[r²SCAN] intermetallic Y3Rh2Sn (space group P4/mmm), (110) surface, t_film = 9.5 Å: surface energy = 1.12 J m⁻²
[HSE06] manganese zirconium tungsten oxide (Mn2ZrWO8) (space group Cmmm), (010) surface, t_film = 10.5 Å (remark: not the ground state): surface energy = 0.24 J m⁻²